DFT results

CsBiF4 [R-3m]
functional: DFT (r2SCAN)
calculated E_gap: 5.20 eV

Cs1 Cu1 La2 Se6 [C2/c]
functional: DFT (r2SCAN)
formation enthalpy: -1.51 eV atom⁻¹